Simulation summary

r2SCAN predicts that cubic rocksalt (B1) AlN with 8.33% antimony substitution on the cation sublattice (relaxed lattice parameters and positions (zero stress), one Al44Sb4N48 SQS, no configurational averaging) (remark: not checked against measurements) has a lattice parameter a of 4.158 angstrom.

r2SCAN+rVV10 predicts that rock salt-type GaN:Ca,Sn (12.5% Ca, 12.5% Sn, relative to all cations) (relaxed lattice parameters and positions (zero stress), one Ga36Ca6Sn6N48 SQS, no configurational averaging) (remark: not checked against measurements) has a lattice parameter a of 4.426 angstrom.

PBEsol predicts that zinc blende BeO doped with 16.7% Zn on the cation sites (relaxed lattice parameters and positions (zero stress), one Be40Zn8O48 SQS, no configurational averaging) (remark: not checked against measurements) has a lattice parameter a of 3.925 angstrom.

LDA predicts that zinc blende AlN with Li on 4.17% of the cation sites and P on 4.17% of the cation sites (stress-free, one quasi-random Al44Li2P2N48 cell) (remark: not checked against measurements) has a lattice parameter a of 4.335 angstrom.

r2SCAN+rVV10 predicts that Ti-alloyed polar Pca2₁ Hf0.75Zr0.25O2 with Ti on 6.25% of cation sites (relaxed lattice parameters and positions (zero stress), one Hf23Zr7Ti2O64 SQS, no configurational averaging) (remark: not checked against measurements) has a lattice parameter a of 5.231 angstrom, a unit-cell parameter b of 5.008 angstrom and a lattice parameter c of 5.039 angstrom.

PBEsol predicts that cation-codoped polar orthorhombic Hf0.5Zr0.5O2 containing Ca (6.25% of cation sites) and Ta (12.5% of cation sites) (relaxed lattice parameters and positions (zero stress), one Hf13Zr13Ta4Ca2O64 SQS, no configurational averaging) (remark: not checked against measurements) has a lattice parameter a of 5.246 angstrom, a unit-cell parameter b of 5.029 angstrom and a lattice parameter c of 5.063 angstrom.

PBEsol gives zinc blende AlN with As on 2.08% of the anion sites (variable-cell relaxation to zero stress, Al48N47As supercell) (remark: not checked against measurements) a lattice parameter a of 4.402 angstrom.

LDA gives rock-salt-structured CaO with Ca-site Sr substitution (4 in 16 f.u.) (one quasi-random cell, stress-free, space group Fmm2, pseudocubic axes a ≤ b ≤ c) (remark: not checked against measurements) a lattice parameter a of 4.801 angstrom, a b lattice parameter of 4.801 angstrom, a c of 4.810 angstrom, a unit-cell volume per formula unit (V/Z) of 27.72 Å³ and a maximum lattice angle deviation from 90° of 0.1 deg.

r2SCAN predicts that w-ZnS:Mg with Mg at 41.7% of cation sites (relaxed lattice parameters and positions (zero stress), one Zn28Mg20S48 SQS, no configurational averaging) (remark: not checked against measurements) has a lattice parameter a of 3.896 angstrom and a lattice parameter c of 6.346 angstrom.

r2SCAN+rVV10 predicts that nonpolar layered hexagonal AlN in which the layers are held flat and yttrium substitutes for 25% of the cations by filling neighboring basal layers in sequence (variable-cell relaxation to zero stress, Al36Y12N48 supercell) (remark: not checked against measurements) has a lattice parameter a of 3.587 angstrom and a lattice parameter c of 4.266 angstrom.

r2SCAN+rVV10 predicts that polar orthorhombic (Pca21) Hf0.25Zr0.75O2 with La on 12.5% of the cation sites and compensating vacancies on 3.12% of the O sites (stress-free, one quasi-random Zr21Hf7La4O62 cell) (remark: not checked against measurements; the polar phase is strongly distorted) has a lattice parameter a of 5.266 angstrom, a unit-cell parameter b of 5.130 angstrom and a lattice parameter c of 5.186 angstrom.

LDA gives zb-AlN:Zn,Ge with Zn on 16.7% and Ge on 16.7% of cation sites (relaxed lattice parameters and positions (zero stress), one Al32Zn8Ge8N48 SQS, no configurational averaging) (remark: not checked against measurements) a lattice parameter a of 4.380 angstrom.

r2SCAN gives layered hexagonal phase of AlN containing beryllium at 16.7% and zirconium at 16.7% of the cation sites, constrained to stay flat (relaxed lattice parameters and positions (zero stress), one Al32Be8Zr8N48 SQS, no configurational averaging) (remark: not checked against measurements) a lattice parameter a of 3.313 angstrom and a lattice parameter c of 4.361 angstrom.

r2SCAN+rVV10 predicts that the 8-formula-unit BaTiO3 perovskite supercell with 1 C substituted for Ti (space group R3m, zero stress, pseudocubic axes with a ≤ b ≤ c) (remark: not checked against measurements; functionals give different forms of the perovskite cell) has a lattice parameter a of 4.020 angstrom, a b lattice parameter of 4.020 angstrom, a c of 4.020 angstrom, a unit-cell volume per formula unit (V/Z) of 64.94 Å³, an average inter-octahedral bond angle at the shared anions of 167.5 deg and a maximum lattice angle deviation from 90° of 0.7 deg.

LDA predicts that zb-AlN:Ga,La with Ga on 4.17% and La on 4.17% of cation sites (relaxed lattice parameters and positions (zero stress), one Al44Ga2La2N48 SQS, no configurational averaging) (remark: not checked against measurements) has a lattice parameter a of 4.394 angstrom.

r2SCAN+rVV10 gives rock salt-type GaN:Mg,Sn (4.17% Mg, 4.17% Sn, relative to all cations) (relaxed lattice parameters and positions (zero stress), one Ga44Mg2Sn2N48 SQS, no configurational averaging) (remark: not checked against measurements) a lattice parameter a of 4.232 angstrom.

r2SCAN+rVV10 gives layered hexagonal phase of AlN containing gallium at 16.7% and gadolinium at 16.7% of the cation sites, constrained to stay flat (relaxed lattice parameters and positions (zero stress), one Al32Ga8Gd8N48 SQS, no configurational averaging) (remark: not checked against measurements) a lattice parameter a of 3.426 angstrom and a lattice parameter c of 4.436 angstrom.

r2SCAN gives Pt3Ge2 in Cmcm (remark: the lattice has imaginary phonons at 295 K in one or more functionals) a lattice parameter a of 3.4877 angstrom, a b-axis lattice constant of 12.2239 angstrom and a c of 7.5959 angstrom.

r2SCAN+rVV10 predicts that zb-AlN:Sr,Hf with Sr on 4.17% and Hf on 4.17% of cation sites (relaxed lattice parameters and positions (zero stress), one Al44Sr2Hf2N48 SQS, no configurational averaging) (remark: not checked against measurements) has a lattice parameter a of 4.435 angstrom.

r2SCAN gives zinc blende AlN with B on 4.17% of the cation sites and Gd on 4.17% of the cation sites (stress-free, one quasi-random Al44B2Gd2N48 cell) (remark: not checked against measurements) a lattice parameter a of 4.381 angstrom.

r2SCAN predicts that rock salt-type GaN:Li,Si (8.33% Li, 16.7% Si, relative to all cations) (relaxed lattice parameters and positions (zero stress), one Ga36Si8Li4N48 SQS, no configurational averaging) (remark: not checked against measurements) has a lattice parameter a of 4.183 angstrom.

LDA predicts that rock-salt MgO with 1 Li for Mg and 1 F for O in 16 formula units (lowest arrangement found, stress-free, space group I4mm, pseudocubic axes a ≤ b ≤ c) (remark: not checked against measurements) has a lattice parameter a of 4.154 angstrom, a b lattice parameter of 4.163 angstrom, a c of 4.163 angstrom and a unit-cell volume per formula unit (V/Z) of 18.00 Å³.

r2SCAN gives polar orthorhombic (Pca21) HfO2 with La on 12.5% of the cation sites and compensating vacancies on 3.12% of the O sites ((001) film at +2% biaxial strain, one quasi-random Hf28La4O62 cell) (remark: not checked against measurements; the polar phase is strongly distorted) a lattice parameter a of 5.395 angstrom, a unit-cell parameter b of 5.209 angstrom and a lattice parameter c of 5.099 angstrom.

PBEsol predicts that wurtzite GaN with Be on 8.33% of the cation sites and Hf on 8.33% of the cation sites (stress-free, one quasi-random Ga40Be4Hf4N48 cell) (remark: not checked against measurements) has a lattice parameter a of 3.189 angstrom and a lattice parameter c of 5.155 angstrom.

r2SCAN+rVV10 predicts that perovskite-type BaTiO3 in which lanthanum replaces 1 of the barium atoms and gallium replaces 1 of the titanium atoms in 8 formula units (one stress-free SQS supercell, R3m symmetry, a_pc ≤ b_pc ≤ c_pc) (remark: not checked against measurements) has a lattice parameter a of 3.983 angstrom, a b lattice parameter of 3.983 angstrom, a c of 3.983 angstrom, a unit-cell volume per formula unit (V/Z) of 63.17 Å³, an average inter-octahedral bond angle at the shared anions of 173.8 deg and a maximum lattice angle deviation from 90° of 0.1 deg.

PBEsol predicts that layered perovskite Sr4Ti3O10 (Ruddlesden-Popper type) with Ca occupying 1 of the Sr sites in every 2 formula units (zero stress, P1, axes of the ideal RP cell with a ≤ b) (remark: not checked against measurements) has a lattice parameter a of 3.885 angstrom, a b lattice parameter of 3.890 angstrom, a c of 27.779 angstrom, a unit-cell volume per formula unit (V/Z) of 209.89 Å³, an average inter-octahedral bond angle at the shared anions of 172.5 deg and a maximum lattice angle deviation from 90° of 0.2 deg.

PBEsol predicts that perovskite-type BaZrO3 in which lanthanum replaces 1 of the barium atoms and nitrogen replaces 1 of the oxygen atoms in 8 formula units (most favorable arrangement found, cell and ions relaxed, space group P1, referred to pseudo-cubic axes a ≤ b ≤ c) (remark: not checked against measurements) has a lattice parameter a of 4.149 angstrom, a b lattice parameter of 4.155 angstrom, a c of 4.199 angstrom, a unit-cell volume per formula unit (V/Z) of 72.38 Å³, an average inter-octahedral bond angle at the shared anions of 165.9 deg and a maximum lattice angle deviation from 90° of 0.1 deg.

HSE06 predicts that polar orthorhombic (Pca21) Hf0.5Zr0.5O2 with Gd on 6.25% of the cation sites, Si on 3.12% of the cation sites and compensating vacancies on 1.56% of the O sites (stress-free, one quasi-random Zr15Hf14Gd2SiO63 cell) (remark: not checked against measurements) has a lattice parameter a of 5.270 angstrom, a unit-cell parameter b of 5.070 angstrom and a lattice parameter c of 5.099 angstrom.

r2SCAN gives layered hexagonal phase of AlN containing magnesium at 6.25% and tungsten at 2.08% of the cation sites, constrained to stay flat (relaxed lattice parameters and positions (zero stress), one Al44Mg3WN48 SQS, no configurational averaging) (remark: not checked against measurements) a lattice parameter a of 3.314 angstrom and a lattice parameter c of 4.163 angstrom.

PBEsol predicts that arsenic-substituted Al0.75Sc0.25N in the layered hexagonal structure held planar, with 4.17% of anion sites occupied by As (relaxed lattice parameters and positions (zero stress), one Al36Sc12N46As2 SQS, no configurational averaging) (remark: not checked against measurements) has a lattice parameter a of 3.430 angstrom and a lattice parameter c of 4.341 angstrom.

PBEsol predicts that layered hexagonal phase of AlN containing calcium at 8.33% and titanium at 8.33% of the cation sites, constrained to stay flat (+2% biaxial strain relative to the wurtzite phase's (0001) plane, one Al40Ca4Ti4N48 SQS cell) (remark: not checked against measurements) has a lattice parameter a of 3.251 angstrom and a lattice parameter c of 4.368 angstrom.

r2SCAN predicts that zinc blende ZnO doped with 33.3% Mn on the cation sites (relaxed lattice parameters and positions (zero stress), one Zn32Mn16O48 SQS, no configurational averaging) (remark: not checked against measurements; an electronic state is unsure) has a lattice parameter a of 4.614 angstrom.